We ran r2SCAN+rVV10 on KCdP [P6_3/mmc] and found that its formation energy from the elements is -0.5 eV/atom.

When La5Rh3In2 [I2_13] is calculated with DFT-r2SCAN, the formation energy from the elements is -0.7 eV/atom.

We ran DFT-r2SCAN on defect chalcopyrite ZnGa2Se4 and found that its formation energy from the elements is -0.8 eV/atom.

We ran DFT-r2SCAN on V3Os2Be2 [Cmm2] and found that its formation energy from the elements is -0.2 eV/atom.

We ran DFT-PBE on ScCrCo6C [F-43m] and found that its formation energy from the elements is -0.1 eV/atom.

We ran r2SCAN+U on NaBaMn2O6 [P63/mmc] and found that its formation energy from the elements is -2.0 eV/atom.

We ran r2SCAN+rVV10 on KGeCl3 [P21/m] and found that its formation energy from the elements is -1.5 eV/atom.

When wurtzite MnO [P63mc] is calculated with PBE0, the formation energy from the elements is -1.9 eV/atom. As measured, MnO (cubic, Fm-3m) has a formation enthalpy of -385.1 kJ/mol (298 K).

We ran DFT-r2SCAN on Ca4Pd2Pt3Au3 [C2/m] and found that its formation energy from the elements is -0.8 eV/atom.

When Sb2O2(SO4) [I-42d] is calculated with DFT-PBE, the formation energy from the elements is -1.3 eV/atom.

We ran DFT-PBE on La3RuI3 [P2_1/m] and found that its formation energy from the elements is -1.1 eV/atom.

When CoMnGaO4 [Imma] is calculated with r2SCAN+U+rVV10, the formation energy from the elements is -1.9 eV/atom.

We ran DFT-r2SCAN on LiFe2Cr3O8 [R-3m] and found that its formation energy from the elements is -2.2 eV/atom.

We ran r2SCAN+rVV10 on PbCN2 [Pnma] and found that its formation energy from the elements is 0.0 eV/atom.

When AuVF6 [P-1] is calculated with r2SCAN+U, the formation energy from the elements is -2.2 eV/atom.

When RbGe2 [P6_3/mmc] is calculated with DFT-r2SCAN, the formation energy from the elements is -0.1 eV/atom.

We ran DFT-r2SCAN on Y2Cu2Tl [Cmmm] and found that its formation energy from the elements is -0.4 eV/atom.

We ran DFT-r2SCAN on BaCr2P2 [I4/mmm] and found that its formation energy from the elements is -0.8 eV/atom.

We ran DFT-r2SCAN on Li2NiO2 [P-3m1] and found that its formation energy from the elements is -1.7 eV/atom.

We ran DFT-PBE on zincblende FeN and found that its formation energy from the elements is -0.1 eV/atom.

We ran DFT-r2SCAN on TiCuSn [P6_3/mmc] and found that its formation energy from the elements is -0.2 eV/atom.

We ran DFT-r2SCAN on Ba4Zn3Ga5 [P-6m2] and found that its formation energy from the elements is -0.4 eV/atom.

When GdMg4Pd5 [P4/m] is calculated with DFT-r2SCAN, the formation energy from the elements is -0.7 eV/atom.

When Sr2Eu2Sb2O [I4/mmm] is calculated with DFT-r2SCAN, the formation energy from the elements is -1.8 eV/atom.

When K3NaMgTeO6 [C2] is calculated with DFT-r2SCAN, the formation energy from the elements is -1.8 eV/atom.

When La2Hf4O11 [C2] is calculated with DFT-r2SCAN, the formation energy from the elements is -3.7 eV/atom.

When Na2Ag2GeO4 [Pban] is calculated with DFT-r2SCAN, the formation energy from the elements is -1.2 eV/atom.

We ran r2SCAN+rVV10 on Li5AuAs2 [Pmma] and found that its formation energy from the elements is -0.7 eV/atom.

When Y2Pd2In [P4/mbm] is calculated with DFT-PBE, the formation energy from the elements is -0.9 eV/atom.

When Zr3Cd [P4/mmm] is calculated with DFT-r2SCAN, the formation energy from the elements is -0.1 eV/atom.

When Eu2YAgSe4 [I4/mmm] is calculated with DFT-r2SCAN, the formation energy from the elements is -1.8 eV/atom.

When Na2HgBi [P4/mmm] is calculated with DFT-r2SCAN, the formation energy from the elements is -0.3 eV/atom.